First-principles data

formula; system; functional; remark; isotropic hyperfine coupling constant of ⁶⁷Zn [MHz]; axial component (A∥ − A_iso)/2 of the ⁶⁷Zn hyperfine tensor [MHz]
ZnO (zinc monoxide); Ag_Zn-Vac_Zn pair, charge -2, spin 1/2, about Cs symmetry, nucleus: Zn with 4 O at 1.89 to 2.00 Å, 2.96 Å from the atom with the most spin, mean of 2 alike; PBEsol on HSE06 geometries; the isotropic part lacks core polarization; -3.33; 0.66